LAK gives a neutral silicon vacancy (VSi) (site 3 of 9) in Sn2GeSi9 [P3m1] (48-site supercell, all Δμ = 0 relative to the elemental phases) (remark: doubtful: it includes the strain energy of another functional's geometry) a formation energy of 2.27 eV.

DFT-r2SCAN gives a neutral C vacancy (site 4 of 8) in Ta4MoSi3C8 [P3m1] (48-atom cell, from the pure elements) a formation energy of 1.00 eV.

DFT-PBEsol gives a neutral Rh-on-Hf antisite in Hf2V3Rh [R-3m] (24-atom cell, from the pure elements) a formation energy of 0.83 eV.

DFT-r2SCAN predicts that a neutral La vacancy in BaLaTe2 [P4/mmm] (32-atom cell, from the pure elements) has a formation energy of 1.45 eV.

DFT-HSE06 predicts that a neutral platinum self-interstitial (Pt_i) in Pt7PdGe2Si6 [Pm] (32-site supercell, all Δμ = 0 relative to the elemental phases) (remark: doubtful: it includes the strain energy of another functional's geometry) has a formation energy of 0.88 eV.

DFT-HSE06 predicts that neutral antisite scandium on the selenium sublattice (ScSe) (5-fold site) in La3Y3ScSe8 [R-3m] (30-site supercell, all Δμ = 0 relative to the elemental phases) (remark: doubtful: it includes the strain energy of another functional's geometry) has a formation energy of 4.61 eV.

MACE-MPA-0 (machine-learned potential) predicts that a neutral oxygen vacancy (VO) (next to 6 Sc) in Sc3ZrO [Cm] (30-site supercell, all Δμ = 0 relative to the elemental phases) has a formation energy of 6.01 eV.

MACE-MPA-0 (machine-learned potential) gives a neutral nitrogen vacancy (VN) (next to 1 Al and 3 In) in In4GaAlN6 [P3] (36-site supercell, all Δμ = 0 relative to the elemental phases) a formation energy of 1.62 eV.

vdW-DF-cx gives neutral antisite molybdenum on the cobalt sublattice (MoCo) (next to 6 Co, 1 Mo, 2 Ni and 3 Ti) in Ti2MoCo6Ni3 [R3m] (36-site supercell, all Δμ = 0 relative to the elemental phases) (remark: doubtful: it includes the strain energy of another functional's geometry) a formation energy of 1.59 eV.

BLYP predicts that a neutral Pt vacancy in PtAg5 [P4/mmm] (24-atom cell, Pt-rich) (remark: doubtful: it includes the strain energy of another functional's geometry) has a formation energy of -0.06 eV.

DFT-PBEsol predicts that a neutral nitrogen vacancy (VN) (next to 1 Ge and 3 Zr) in Zr3Ge2SiN8 [Imm2] (28-site supercell, all Δμ = 0 relative to the elemental phases) has a formation energy of 2.42 eV.

r²SCAN+SOC predicts that neutral antisite tantalum on the molybdenum sublattice (TaMo) (next to 4 Mo and 4 Ta) in Ta2Mo3 [R-3m] (35-atom simulation cell, Ta-rich chemical potentials) (remark: doubtful: it includes the strain energy of another functional's geometry) has a formation energy of -0.30 eV.